{"formula": "IrCoFe4", "sg": "C2/m, monoclinic", "xc": "r²SCAN", "PDOS(EF) of iron 3d orbitals per eV per atom of Fe": 0.46, "PDOS(EF) of cobalt 3d orbitals per eV per atom of Co": 0.20, "PDOS(EF) of iridium 5d orbitals per eV per atom of Ir": 0.28}
{"formula": "Ni3MnCr2(PO4)6", "sg": "R3", "xc": "r²SCAN+U", "V/N [Å^3/atom]": 11.4}